First-principles data

* zinc-blende ZnS(110), with one H2S for each top Zn, a third of them split into SH and H, band of the wag of SH2 bonded to Zn (mixed with the rock of SH2 bonded to Zn; the higher in wavenumber of 2 such; one mode per cell) at the reacting site after the step S-H* + SiMe3(NMe2) → S-SiMe3* + HNMe2, 1.2 nm² cell: rev-vdW-DF2 (remark: not checked against measurements; the product may have lower forms) infrared intensity (per cell, field normal to the surface) 0.2 km/mol